Calculated properties

At the r²SCAN level, Ag2NiTi2S6 (P-31m) shows an E_hull of 36 meV per atom, a cohesive energy of the solid of 4.32 eV/atom and a calculated density of 4.61 g/cc.
At the r²SCAN level, Y2Au5Si3 (Cmc2_1) shows a plasma frequency of 3.02 eV, a vF,rms of 5.36 ×10⁵ m/s, a figure of merit ρ0λ of 30.0 ×10⁻¹⁶ Ω m², a smallest principal plasma frequency of 1.45 eV, a largest intraband plasma frequency of 4.31 eV and a ρλ along the most favorable axis of 15.6 ×10⁻¹⁶ Ω m².
According to HSE06, C15H13ClN2O3 (P-1) has a calculated minimum direct energy gap of 2.95 eV and a calculated band gap with SOC of 2.78 eV.
At the r²SCAN level, YZrPt2 (P2_1/m) shows a second-order elastic constant C44 of 54.1 GPa, a second-order elastic constant C55 of 25.7 GPa, a second-order elastic constant C66 of 52.2 GPa, a second-order elastic constant C15 of 9.3 GPa, a second-order elastic constant C25 of 10.7 GPa and a second-order elastic constant C35 of 2.4 GPa.
At the r²SCAN+U+rVV10 level, CsCoRhCl6 (C2) shows an electron effective mass along a direction 2° from [100] of 8.2 m_e, an electron effective mass along the b axis of 11 m_e and an electron effective mass along a direction 2° from the reciprocal axis c* of 14 m_e.
At the r²SCAN+rVV10 level, GaSbCl6 (P2_1/c) shows a B/G ratio of 1.93, a longitudinal wave velocity of 2.48 km/s, a shear-wave speed cs of 1.37 km/s, an average sound velocity of 1.53 km/s, a θD of 149 K and a minimal lattice thermal conductivity (k_min) of 0.31 W m⁻¹ K⁻¹.
At the r²SCAN+rVV10 shifted to the HSE06 gap level, NaH4I (Immm) shows a n∞ of 1.55, a high-frequency relative permittivity of 2.40, a n(589 nm) of 1.58, a birefringence Δn at long wavelengths of 0.087, a Δn at 589 nm of 0.093 and a reciprocal dispersive power of 29.
At the r²SCAN level, ZrZn5 (P6/mmm) shows a volume per atom of 15.4 Å3/atom.
According to r²SCAN+rVV10, Tl2AuCl4 (P4/mmm) has a shortest Au–Cl bond length of 2.43 Å and a shortest Tl–Cl bond length of 3.26 Å.
According to r²SCAN, Hf3Pd12In (P4/mmm) has a N(EF) with SOC of 0.13 per eV per atom.
According to r²SCAN, Ba3Cu3Si2 (R-3m) has a Cu-site Vzz of -6.68 ×10²¹ V/m², a copper electric field gradient (EFG) asymmetry parameter of 0.17, a size of the Cu NMR quadrupolar coupling CQ of 35.6 MHz, a highest pure quadrupole resonance frequency of copper of 17.9 MHz, a Si-site Vzz of -0.08 ×10²¹ V/m² and a silicon electric field gradient (EFG) asymmetry parameter of 0.00.
According to r²SCAN+rVV10, CsBaAsSe4 (P21/m) has an electron effective mass mn* (density of states) of 0.73 m_e, an effective density of states at the conduction band edge at 300 K of 1.6e+19 per cm³, an energy separation to the next conduction band of 0.50 eV, a hole effective mass of 0.87 m_e, a hole density-of-states effective mass of 2.1 m_e and a valence-band effective DOS at 300 K of 7.8e+19 per cm³.
At the r²SCAN level, Ti4WCo5 (P4/mmm) shows an average interband ε₂ between 800 and 2500 nm of 24.
At the r²SCAN level, Pd3Sb2S2 (I2_13) shows an avg. Bader charge (Pd) of -0.06 e, an avg. Bader charge (Sb) of 0.57 e and an avg. Bader charge (S) of -0.49 e.
At the r²SCAN level, SmRu2Ge2 (I4/mmm) shows a second-order elastic constant C11 of 236 GPa, a second-order elastic constant C12 of 109 GPa, a second-order elastic constant C13 of 93.7 GPa, a second-order elastic constant C33 of 208 GPa, a second-order elastic constant C44 of 63.9 GPa and a second-order elastic constant C66 of 94.4 GPa.
At the r²SCAN level, the 119Sn Mössbauer effect in Sc5Sn2Ge2 (Cmce) shows an isomer shift at Sn nuclei (CaSnO3 or SnO2 standard) of 1.95 mm/s, a ΔEQ(Sn) of -1.31 mm/s, a Sn-site Vzz of 15.2 ×10²¹ V/m² and a tin electric field gradient (EFG) asymmetry parameter of 0.49.